First-principles data

(101)-oriented alpha-cristobalite SiO₂ with 4.9 Q3 Si-OH surface sites per nm², band of the antisymmetric C-H stretch of CH3 bonded to In (4 modes per cell) at the reacting site after the step O-SiMe3* + InMe3 → O-InMe2* + SiMe4 (earlier: SiMe3(NMe2) binds at O-H and loses NMe2 as HNMe2), 1.6 nm² cell | r2SCAN+rVV10 (remark: such values missed their lab check in r2SCAN+rVV10; the product may have lower forms) | position of the band's lowest-lying mode in the harmonic approximation: 3127 cm⁻¹ | position of the band's highest-lying mode in the harmonic approximation: 3138 cm⁻¹